MnP-type palladium monogermanide (011) surface | r2SCAN (remark: on (011), next to Ge) | dissociative chemisorption energy of H2S with fragments on neighbouring sites at the r²SCAN level -0.92 eV
In24Al7SbN32 in #1 | HSEsol | volume 14.0 Å³ per atom